monoclinic HfO2 (P21/c), interstitial Ru, net spin 1 μB at charge +3 and 2 μB at charge +2 by DD-r2SCAN (remark: a lower electronic state was found; the spin is unsure; the host also self-traps holes; such barriers missed their lab check, and real ones can be far lower) => E_b,p (classical, CC diagram, q = +2 before capture) 0.32 eV, Marcus activation energy for hole capture by the defect in charge state +2 0.01 eV
alpha-aluminum(III) oxide, Al-site P (PAl), total magnetic moment 0 μB for q = -2 and 1 μB for q = -3 by HISS (remark: one charge is never the lowest (negative U); the carrier changes its orbital on the way; from an extrapolated curve; such barriers missed their lab check, and real ones can be far lower) => ΔE_b for electron capture, q = -2 (classical, from potential energy curves along the configuration coordinate) 0.10 eV
monoclinic indium gallium zinc oxide (InGaZnO4) (#10), gallium–oxygen divacancy (VGa–VO), ordered-cation model, O site with local environment Ga×2, Zn×2, mean 1.99 Å, N↑ − N↓ equivalent to 1 μB at q = 0 and 0 μB at q = -1 by DD-r2SCAN (remark: from an extrapolated curve; such barriers missed their lab check, and real ones can be far lower) => E_b,p (classical, CC diagram, q = -1 before capture) 0.23 eV
wurtzite gallium mononitride, Ga-site Sb (SbGa), total magnetic moment 0 μB for q = +2 and 1 μB for q = +1 by DFT-r2SCAN (remark: from an extrapolated curve; such barriers missed their lab check, and real ones can be far lower) => ΔE_b for electron capture, q = +2 (classical, from potential energy curves along the configuration coordinate) 0.01 eV, nonradiative electron capture barrier in the Marcus approximation, charge state +2 before capture 0.02 eV, Marcus activation energy for hole capture by the defect in charge state +1 0.66 eV
monoclinic gallium sesquioxide, Ga-site Pt (PtGa), 6-fold O-coordinated Ga site, mean distance 2.00 Å, total magnetic moment 1 μB for q = 0 and 0 μB for q = -1 by DFT-HSE06 (remark: a lower electronic state was found; the carrier changes its orbital on the way; such barriers missed their lab check, and real ones can be far lower) => ΔE_b for electron capture, q = 0 (classical, from potential energy curves along the configuration coordinate) 0.34 eV, nonradiative electron capture barrier in the Marcus approximation, charge state 0 before capture 0.31 eV
α-quartz SiO2 (P3221), Hf on Si's site next to a vacancy of O, net spin 1 μB at charge +1 and 0 μB at charge 0 by DD-r2SCAN (remark: one charge is never the lowest (negative U); such barriers missed their lab check, and real ones can be far lower) => E_b,p (classical, CC diagram, q = 0 before capture) 1.65 eV, Marcus activation energy for hole capture by the defect in charge state 0 1.09 eV
β-trisilicon tetranitride (#176), nitrogen–silicon divacancy (VN–VSi), 3-fold Si-coordinated N site, mean distance 1.73 Å, total magnetic moment 1 μB for q = 0 and 0 μB for q = -1, metastable configuration for q = -1 by DD-r2SCAN (remark: from an extrapolated curve; such barriers missed their lab check, and real ones can be far lower) => E_b,p (classical, CC diagram, q = -1 before capture) 0.83 eV
c-elemental silicon, Sb-vacancy complex (SbSi–VSi), N↑ − N↓ equivalent to 1 μB at q = 0 and 0 μB at q = -1, higher-lying local minimum at q = 0 by DD-r2SCAN (remark: the spin is unsure; may be a broken-symmetry spin state; it has rearranged away from the named sites; a lower electronic state was found; a real capture probably passes through an excited state; one vibration describes it poorly; such barriers missed their lab check, and real ones can be far lower) => ΔE_b for electron capture, q = 0 (classical, from potential energy curves along the configuration coordinate) 0.12 eV, nonradiative electron capture barrier in the Marcus approximation, charge state 0 before capture 0.00 eV